Calculated properties

Formula & Symmetry & Case & Theory & Remark & Surface energy [J/m2] & measured \\
\hline
ordered Mg$_{0.6}$Zn$_{0.4}$O & C2/m & (100) face, 12.9 Å thick & MACE-MPA-0 (machine-learned potential) & - & 2.09 & - \\
Hg$_{3}$Cd$_{2}$SeTe$_{4}$ & Imm2 & (100) face, 9.1 Å thick & LAK & doubtful: it includes the strain energy of another functional's geometry & 0.18 & - \\
hcp Fe & P63/mmc & (0001) surface, 5.7 Å film & PET-OMAD-S (machine-learned potential) & - & 2.91 & Fe (Im-3m): mean surface energy = 1.95 J/m² (in ultra high vacuum or helium) \\
ordered Al$_{0.5}$Ga$_{0.5}$N & Pca2$_{1}$ & (100) face, 13.7 Å thick & PET-OMAD-S (machine-learned potential) & - & 1.98 & - \\
Mg$_{4}$Sb$_{2}$O & I4/mmm & (001) face, 21.6 Å thick & MACE-MPA-0 (machine-learned potential) & - & 0.39 & - \\
CdAgSb & F$\bar{4}$3m & (110) face, 9.3 Å thick & PBEsol & - & 0.59 & - \\
IrRuSi$_{4}$ & R$\bar{3}$m & (11$\bar{2}$0) face, 8.0 Å thick & PBE & - & 1.23 & - \\
PbGeO$_{3}$ & C2/m & (001) face, 20.1 Å thick & LDA & doubtful: it includes the strain energy of another functional's geometry & 0.51 & - \\
Zr3Ti2N5 & C2/m & (100) surface, 10.6 Å film & PBEsol & doubtful: it includes the strain energy of another functional's geometry & 1.99 & - \\
ordered W$_{0.5}$Mo$_{0.5}$ & Imma & (010) face, 8.9 Å thick & PBEsol & - & 3.35 & - \\
wolframite WNiO$_{4}$ & - & (001) face, 9.9 Å thick & revPBE & doubtful: it includes the strain energy of another functional's geometry & 0.81 & - \\
Al$_{2}$CuAg & R3m & (11$\bar{2}$0) face, 5.8 Å thick & PBEsol & doubtful: it includes the strain energy of another functional's geometry & 1.34 & - \\
cerussite (PbCO3) & Pnma & (010) surface, 5.2 Å film & MACE-MPA-0 (machine-learned potential) & - & 0.32 & - \\
MgGeO$_{3}$ & C2/m & (001) face, 17.8 Å thick & PBE & - & 0.85 & - \\
AlNO$_{4}$ & I$\bar{4}$ & (100) face, 4.6 Å thick & PBE & - & -0.82 & - \\
S & Cmmm & (001) surface, 7.7 Å film & PBE+D3(BJ) & - & 0.38 & - \\
WNbO$_{4}$ & P$\bar{4}$2$_{1}$m & (100) face, 9.9 Å thick & PBEsol & - & 1.27 & - \\
Al$_{2}$W & Cmmm & (100) face, 5.5 Å thick & PET-OMat-S (machine-learned potential) & - & 1.71 & - \\
ε-TaN & P$\bar{6}$2m & (10$\bar{1}$0) face, 16.6 Å thick & PET-OMat-S (machine-learned potential) & - & 2.12 & - \\
ZrTiGe2Si2 & F222 & (110) surface, 11.0 Å film & PBE & - & 1.74 & - \\
Ni$_{2}$Fe$_{3}$ & C2/m & (110) face, 7.5 Å thick & MACE-MPA-0 (machine-learned potential) & - & 2.53 & - \\
MgLi$_{4}$ & C2/m & (100) face, 20.5 Å thick & WC & doubtful: it includes the strain energy of another functional's geometry & 0.58 & - \\
AlGa$_{2}$As$_{3}$ & Imm2 & (100) face, 4.1 Å thick & rSCAN & doubtful: it includes the strain energy of another functional's geometry & 0.60 & - \\
Ti$_{3}$CN$_{2}$ & P$\bar{3}$m1 & (10$\bar{1}$0) face, 5.2 Å thick & PBEsol & - & 3.38 & - \\
Au5CuSn6 & P-3m1 & (10-10) surface, 7.5 Å film & vdW-DF-C09 & doubtful: it includes the strain energy of another functional's geometry & 1.07 & - \\
clausthalite (PbSe) & - & (001) face, 9.2 Å thick & SCAN & doubtful: it includes the strain energy of another functional's geometry & 0.29 & - \\
ordered Ga$_{0.5}$Al$_{0.5}$P & Pmc2$_{1}$ & (010) face, 13.4 Å thick & PBE+D3 & doubtful: it includes the strain energy of another functional's geometry & 0.84 & - \\
YPbPSe & P4/mmm & (110) surface, 5.9 Å film & PBE & - & 0.34 & - \\
ordered PbSe$_{0.5}$Te$_{0.5}$ & R$\bar{3}$m & (11$\bar{2}$0) face, 8.9 Å thick & PBE & doubtful: it includes the strain energy of another functional's geometry & 0.22 & - \\
Zn$_{4}$AuY & P6/mmm & (11$\bar{2}$0) face, 6.6 Å thick & r²SCAN+rVV10 & doubtful: it includes the strain energy of another functional's geometry & 1.38 & - \\
hcp Pt & P6$_{3}$/mmc & (11$\bar{2}$0) face, 5.5 Å thick & PBE & - & 1.78 & Pt (phase not stated): mean surface energy = 2.28 J/m² (at melting point) \\
ordered W$_{0.75}$Mo$_{0.25}$ & R$\bar{3}$m & (0001) face, 4.6 Å thick & EAM (force field) & - & 3.20 & - \\